[r2SCAN+rVV10] KAuThTe3 (#63): volume = 33.0 Å³/atom
[r²SCAN] Rh6BSb2 (#12): volume = 14.5 Å³/atom
[r²SCAN] Pd14CuAl (#38): volume = 14.7 Å³/atom
[r²SCAN] Hf4Ru3Zn (#47): volume = 17.1 Å³/atom